Computed values

## PdNiAgIn$_{2}$ (space group #156), at 12 GPa
DFT-PBEsol results
c-axis resistivity scaling figure of merit (ρ$_{0λ}$): 10.70 10⁻¹⁶ Ω m²

## Sn$_{3}$Cu$_{2}$In (space group #187)
DFT-PBEsol results
c-axis resistivity scaling figure of merit (ρ$_{0λ}$): 9.525 10⁻¹⁶ Ω m²

## Pt$_{3}$Ag (space group #139)
DFT-PBEsol results
c-axis resistivity scaling figure of merit (ρ$_{0λ}$): 8.790 10⁻¹⁶ Ω m²

## Y$_{3}$GaN (space group #221), +1.6% axial strain in the [001] direction
DFT-r2SCAN results
c-axis resistivity scaling figure of merit (ρ$_{0λ}$): 21.75 10⁻¹⁶ Ω m²
E$_{strained}$ − E$_{unstrained}$: 3.062 meV atom⁻¹
uniaxial tensile stress (negative in compression): 2.806 GPa

## CdAg$_{5}$ (space group #123)
DFT-PBEsol results
c-axis resistivity scaling figure of merit (ρ$_{0λ}$): 9.766 10⁻¹⁶ Ω m²

## delta′-NbN (space group P63/mmc)
DFT-r2SCAN results
c-axis resistivity scaling figure of merit (ρ$_{0λ}$): 20.02 10⁻¹⁶ Ω m²

## In$_{3}$Sb$_{2}$ (space group #164)
DFT-r2SCAN results
c-axis resistivity scaling figure of merit (ρ$_{0λ}$): 33.90 10⁻¹⁶ Ω m²

## MgSi5 (space group P-6m2)
DFT-r2SCAN results
c-axis resistivity scaling figure of merit (ρ$_{0λ}$): 6.648 10⁻¹⁶ Ω m²

## Y$_{2}$HfNbSi$_{2}$ (space group #115), lattice parameters set to Y$_{2}$TaNbSi$_{2}$ values
DFT-PBEsol results
c-axis resistivity scaling figure of merit (ρ$_{0λ}$): 26.09 10⁻¹⁶ Ω m²

## GaZn$_{5}$ (space group #164)
DFT-r2SCAN results
c-axis resistivity scaling figure of merit (ρ$_{0λ}$): 7.720 10⁻¹⁶ Ω m²

## LaAu2AgGa2 (space group P-3m1)
DFT-r2SCAN results
c-axis resistivity scaling figure of merit (ρ$_{0λ}$): 35.16 10⁻¹⁶ Ω m²

## CdZnSn (space group #186), lattice parameters set to MgZnSn values
DFT-PBEsol results
c-axis resistivity scaling figure of merit (ρ$_{0λ}$): 13.72 10⁻¹⁶ Ω m²

## CaAl2SiSn (space group P3m1), on the lattice of SrAl2SiSn
DFT-r2SCAN results
c-axis resistivity scaling figure of merit (ρ$_{0λ}$): 142.0 10⁻¹⁶ Ω m²

## Mg2LiNi (space group P4/mmm)
DFT-r2SCAN results
c-axis resistivity scaling figure of merit (ρ$_{0λ}$): 10.39 10⁻¹⁶ Ω m²

## LaCu$_{2}$Ag$_{3}$ (space group #191), lattice parameters set to LaPt$_{2}$Ag$_{3}$ values
DFT-r2SCAN results
c-axis resistivity scaling figure of merit (ρ$_{0λ}$): 8.552 10⁻¹⁶ Ω m²

## TaNb2Au3 (space group P4/mmm), on the lattice of TaNb2Rh3
DFT-PBEsol results
c-axis resistivity scaling figure of merit (ρ$_{0λ}$): 16.19 10⁻¹⁶ Ω m²

## Ga$_{3}$SbTe$_{2}$ (space group #164)
DFT-PBEsol results
c-axis resistivity scaling figure of merit (ρ$_{0λ}$): 13.15 10⁻¹⁶ Ω m²

## LaIrP (space group #109)
DFT-r2SCAN results
c-axis resistivity scaling figure of merit (ρ$_{0λ}$): 25.00 10⁻¹⁶ Ω m²

## Pt$_{3}$Zn (space group #139)
DFT-PBEsol results
c-axis resistivity scaling figure of merit (ρ$_{0λ}$): 13.96 10⁻¹⁶ Ω m²

## Li$_{3}$Zn (space group #123)
DFT-PBEsol results
c-axis resistivity scaling figure of merit (ρ$_{0λ}$): 10.99 10⁻¹⁶ Ω m²

## SrMgAg$_{2}$Ga$_{2}$ (space group #164)
DFT-PBEsol results
c-axis resistivity scaling figure of merit (ρ$_{0λ}$): 32.68 10⁻¹⁶ Ω m²

## Zr$_{3}$In$_{2}$Zn (space group #123)
DFT-r2SCAN results
c-axis resistivity scaling figure of merit (ρ$_{0λ}$): 65.48 10⁻¹⁶ Ω m²

## Ba2PdAgC (space group P4/mmm)
DFT-r2SCAN results
c-axis resistivity scaling figure of merit (ρ$_{0λ}$): 11.86 10⁻¹⁶ Ω m²

## NiAu3 (space group I4/mmm)
DFT-r2SCAN results
c-axis resistivity scaling figure of merit (ρ$_{0λ}$): 8.986 10⁻¹⁶ Ω m²
total-energy difference E − E_P4/mmm: 43.42 meV atom⁻¹